Computed values

The point defect Al<sub>Si</sub> (next to 4 C) in CGeSi<sub>2</sub> (P-4m2, #115) (6.25% Al) was studied in DFT-LDA, where its density of electronic states g(E) within roughly 0.4 eV on either side of the Fermi level equals 0.123 states/eV per atom.
Within PBE+D3, a (11-20) slab of wurtzite GaP (P6<sub>3</sub>mc, #186) (5.8 Å film) (remark: doubtful: it includes the strain energy of another functional's geometry) is found to have a surface energy γ of 0.91 J m⁻². As measured, GaP (zinc-blende, F-43m) has a surface energy of 1.9 J/m² ((110) face).
A freestanding sheet of InSSe<sub>2</sub>Y (R3m, #160) (3 layers) was studied in DFT-LDA (remark: doubtful), where its CBM depth below vacuum equals 6.98 eV.
A (001) slab of rock-salt FK (21.3 Å film) was studied in PBE+D4, where its CBM depth below vacuum equals 0.64 eV.